DFT results

## Ag2O4W (Pnnm, orthorhombic)
HSE results
net spin moment: 0.00 μB per atom

## AlMo3O8 (P-1, triclinic)
r²SCAN results
net spin moment: 0.00 μB per atom

## Cu2Ge (Pnma)
r²SCAN results
net spin moment: 0.00 μB per atom

## BF4KXe2 (I-4, tetragonal)
r2SCAN+rVV10 results
net spin moment: 0.00 μB per atom

## Co2KS2 (I4/mmm, tetragonal)
r²SCAN results
remark: the magnetic order is undecided
net spin moment: 0.00 μB per atom

## As2BiCs5Si (P21/m, monoclinic)
r²SCAN results
net spin moment: 0.00 μB per atom

## Al2AuRbTe4 (C2/c, monoclinic)
r²SCAN results
net spin moment: 0.00 μB per atom

## KTlIn2TeSe3 (P21)
r2SCAN+rVV10 results
net spin moment: 0.00 μB per atom